First-principles data

At the PET-OMat-S (machine-learned potential) level, SnO2 [C2/m] shows a lowest optical phonon at the zone centre (negative if imaginary) of 111.5 cm⁻¹.

At the SOGGA level, AgCu₂Sn [#38] shows a density of states within about 0.2 eV of the Fermi level of 0.259 states/eV per atom.

According to WC+SOC, Ti₃NbPdPt [#139] has a density of states within about 0.4 eV of the Fermi level of 1.188 states/eV per atom.

According to CHGNet 0.3.0 (machine-learned potential), D022 TaPd₃ [#139] has a lowest optical phonon at the zone centre (negative if imaginary) of 70.42 cm⁻¹.

At the GGA-PBEsol level, CuAl [#6] shows an electron-phonon coupling constant λ of 0.303 and an electrons' mean free path at 300 K of 13.30 nm.

According to r²SCAN, SnGeSi6 [Pmm2] (+1.5% shear strain between [010] and [001]) has an energy relative to the unstrained cell of 1.075 meV/atom and a shear stress of 1.041 GPa.

According to PET-OMAD-S (machine-learned potential), Ba₂Y₂Ag₂S₂Te₃Se [#8] has a formation energy of -1.46 eV per atom.

According to r²SCAN, Sr₂CuIn₃ [#8] (lattice fixed to that of Sr₂AuIn₃) has an electron-phonon coupling constant λ of 0.570 and an electrons' mean free path at 300 K of 4.788 nm.

At the r²SCAN+D3(BJ) level, ordered ZrTe₀.₂₅Se₀.₇₅ [#107] shows a density of 6.922 g/cm³, a mean distance to the nearest neighbour of 2.766 Å, a lattice constant a of 5.171 Å, a lattice constant c of 13.09 Å, a mean distance from Te to its 5 nearest neighbours of 2.951 Å and a mean distance from Se to its 5 nearest neighbours of 2.765 Å.

At the HSE level, Rh2PdSb [I4/mmm] shows a computed band gap of 0.00 eV.

At the GGA-PBEsol level, CdP₂O₆ (cadmium metaphosphate) [#162] shows a hole mass (harmonic mean over directions) of 1.361 m_e, a shear modulus (Hill average) of 88.22 GPa, a Young's modulus (Hill average) of 227.3 GPa, an elastic constant C11 of 437.9 GPa and an elastic constant C12 of 152.5 GPa.

According to PET-OMAD-S (machine-learned potential), Al4PAs3 [R3m] (at 6 GPa) has a mean lattice thermal conductivity at 300 K of 34.79 W/(m K), a lattice thermal conductivity across the c axis at 300 K of 38.71 W/(m K) and a mean lattice thermal conductivity at 300 K with a single isotope of each element of 34.79 W/(m K).

According to GGA-PBEsol, ordered CaTe₀.₂₅Se₀.₇₅ [#166] has a volume of 26.7 Å³ per atom.

According to r²SCAN+D3(BJ), NbSnS₂Se₂ [#187] has a volume of 22.1 Å³ per atom.

At the PET-OMat-S (machine-learned potential) level, MgHfSe3 [R-3] shows a formation energy of -1.24 eV per atom.

At the HSE level, NaCd₂AlS₄ [#121] (lattice fixed to that of AgCd₂AlS₄) shows a computed smallest direct gap of 3.384 eV.

According to optB86b-vdW, ordered Sn₀.₄Ge₀.₂Si₀.₄ [#166] (remark: doubtful: it includes the strain energy of another functional's geometry) has a formation energy of 0.16 eV per atom.

According to HSE, In₄Ga₂P₅As [#156] (remark: doubtful: it includes the strain energy of another functional's geometry) has a formation energy of -0.35 eV per atom.

According to BEEF-vdW, 3R-MoS2 [R3m] (+3% uniaxial strain along [11-20], other dimensions held) has a lowest optical phonon at the zone centre (negative if imaginary) of 266.5 cm⁻¹.

At the HSE level, Ga₅AlNP₅ [#8] shows a computed band gap of 0.55 eV.

At the r²SCAN+SOC level, InCu2Sn4 [R-3m] (+2% biaxial strain in the (11-20) plane) shows a volume of 23.4 Å³ per atom.

At the AM05 level, pyrite-type magnesium dioxide ((001) biaxial strain, ε = -1%) shows a volume of 9.5 Å³ per atom.

At the GGA-PBEsol level, Mg₂La₂Au₂Si₃Ge [#5] shows a lowest optical phonon at the zone centre (negative if imaginary) of 65.02 cm⁻¹.

At the HISS level, Zr2GaSb3 [P-4m2] shows a lowest optical phonon at the zone centre (negative if imaginary) of 87.73 cm⁻¹.

According to r²SCAN, SrMg2AsP [P-3m1] (2 + 2 superlattice) has a volume of 24.1 Å³ per atom.

According to N12, K₂TaNbO₆ [#44] ((010) biaxial strain, ε = -1%) (remark: doubtful: the cell's symmetry or starting geometry may have kept it from a lower structure) has a mean electronic relative permittivity of 5.819.

At the r²SCAN+D3(BJ) level, Si₄GeC₃ [#215] ((001) biaxial strain, ε = -0.8%) shows a density of states within about 0.2 eV of the Fermi level of 0.123 states/eV per atom, an energy relative to the unstrained cell of 1.653 meV/atom and a mean in-plane stress, positive in tension of -2.628 GPa.

According to rMS-RPBEl, CoPtGeSi [#26] has a density of states within about 0.2 eV of the Fermi level of 0.194 states/eV per atom.

According to r²SCAN+rVV10, 1T-ZrTe2 [P-3m1] (+4.5% uniaxial strain along [1-100], other dimensions held) has a density of states within about 0.2 eV of the Fermi level of 0.176 states/eV per atom and a mean Fermi velocity of 3.317 10⁵ m/s.

At the GGA-PBEsol level, WAlS3O [P-1] (remark: doubtful: the cell and its end members may not have kept one structure) shows an energy of mixing from WAlO4 and WAlS4 in the P21/c structure of 180.1 meV/atom.

At the HISS level, Ti₆SnPb [#38] shows a computed band gap of 0.00 eV.

At the HSE level, NbPt₂ [#71] (+3% [100]/[001] shear strain) shows a lowest optical phonon at the zone centre (negative if imaginary) of 107.2 cm⁻¹.